Cu2HgIn2Se4S (Cm); N12-SX (remark: doubtful: it includes the strain energy of another functional's geometry); energy of mixing from Cu2HgIn2S5 and Cu2HgIn2Se5 in the Cm structure 1.359 meV/atom